Computed values

Crystal & Space group & Theory & Remark & Na$_{2}$MgSiS$_{4}$–K$_{2}$MgSiS$_{4}$ mixing energy (I-42m endmembers as reference) [meV atom⁻¹] \\
\hline
MgNaKSiS$_{4}$ & I222 & HSE06 & doubtful: it includes the strain energy of another functional's geometry & 7.166 \\